Formula & Symmetry & Theory & Remark & Maximum zone-center phonon frequency (no LO-TO splitting) [cm-1] \\
\hline
LiNi6In3Sb3 & P-6m2 & SevenNet-0 (machine-learned potential) & without LO-TO splitting & 334 \\